When orthorhombic Cd1 Hg2 Se2 Te1(100) surface [Cmc2₁, no. 36] (slab thickness = 13.2 Å) is calculated with vdW-DF2, the electron affinity is 5.1 eV.
When germanium replacing aluminum (Ge_Al) (next to 6 Al and 8 Ru) in orthorhombic Al4 Au1 Ru3 [Pmmm, no. 47] (1/16 substitution) is calculated with r2SCAN-L, the mean density of states in a window of roughly ±0.4 eV centred on EF is 0.211 states/eV per atom.
We ran hybrid DFT (HSE06) on tetragonal Hf3 Mn1 Pd2 [P4mm, no. 99] and found that its theoretical VBM–CBM gap is 0.0 eV.
We ran DFT (r2SCAN) on monoclinic Al1 As1 B3 P3 [Pm, no. 6] and found that its theoretical largest energy gap near the Fermi level is 0.509 eV and its theoretical HOMO-LUMO gap is 0.509 eV.